cubic perovskite thallium manganese trichloride
functional: HSE06+D3
highest magnetic moment on any atom: 4.46 Bohr magnetons
saturation magnetization: 0.00 T
energetic preference for ferromagnetism over the lowest-lying alternative ordering: -45 meV per magnetic atom
observed: TlMnCl3 (phase not stated): ordered moment 4.7 μB (for Mn, 4.2 K, neutron diffraction)

TiCl2 (titanium(II) chloride) in C2/c
functional: r²SCAN+U+rVV10
highest magnetic moment on any atom: 1.51 Bohr magnetons
saturation magnetization: 0.00 T
energetic preference for ferromagnetism over the lowest-lying alternative ordering: -105 meV per magnetic atom

Ni7O8 in P-3m1
functional: r²SCAN+U
remark: the magnetic order is undecided
highest magnetic moment on any atom: 1.87 Bohr magnetons
saturation magnetization: 0.22 T
absolute value of the spin polarization at EF: 100 %
energetic preference for ferromagnetism over the lowest-lying alternative ordering: -60 meV per magnetic atom

Ti3Re in Fm-3m
functional: r2SCAN meta-GGA
highest magnetic moment on any atom: 1.08 Bohr magnetons
saturation magnetization: 0.46 T
absolute value of the spin polarization at EF: 19 %
energetic preference for ferromagnetism over the lowest-lying alternative ordering: 38 meV per magnetic atom

Ag2FeO2 in P-3m1
functional: r2SCAN meta-GGA
highest magnetic moment on any atom: 3.74 Bohr magnetons
saturation magnetization: 0.00 T
absolute value of the spin polarization at EF: 0.0 %
energetic preference for ferromagnetism over the lowest-lying alternative ordering: -46 meV per magnetic atom

Fe7O12 in R-3
functional: r²SCAN+U
highest magnetic moment on any atom: 3.94 Bohr magnetons
saturation magnetization: 0.12 T
absolute value of the spin polarization at EF: 100 %
energetic preference for ferromagnetism over the lowest-lying alternative ordering: -188 meV per magnetic atom

Eu2HfZrO6 in Fm-3m
functional: DFT (PBE)
highest magnetic moment on any atom: 6.84 Bohr magnetons
saturation magnetization: 1.14 T
energetic preference for ferromagnetism over the lowest-lying alternative ordering: 2 meV per magnetic atom

TaMoO4 in P2/c
functional: r²SCAN+rVV10
highest magnetic moment on any atom: 1.50 Bohr magnetons
saturation magnetization: 0.00 T

Na6PdI8 in Fm-3m
functional: r2SCAN meta-GGA
highest magnetic moment on any atom: 1.02 Bohr magnetons
saturation magnetization: 0.00 T
energetic preference for ferromagnetism over the lowest-lying alternative ordering: -15.2 meV per magnetic atom

GdMg4 in R-3m
functional: DFT (PBE)
highest magnetic moment on any atom: 7.21 Bohr magnetons
saturation magnetization: 0.00 T
absolute value of the spin polarization at EF: 0.0 %
energetic preference for ferromagnetism over the lowest-lying alternative ordering: -11 meV per magnetic atom

Na3FeF6 in P21/c
functional: r2SCAN meta-GGA
remark: the magnetic order is undecided
highest magnetic moment on any atom: 4.03 Bohr magnetons
saturation magnetization: 0.00 T
energetic preference for ferromagnetism over the lowest-lying alternative ordering: 0.0 meV per magnetic atom

Co3(AsO4)2 (cobalt orthoarsenate) in R-3m
functional: r²SCAN+rVV10
highest magnetic moment on any atom: 2.56 Bohr magnetons
saturation magnetization: 0.00 T
energetic preference for ferromagnetism over the lowest-lying alternative ordering: -12 meV per magnetic atom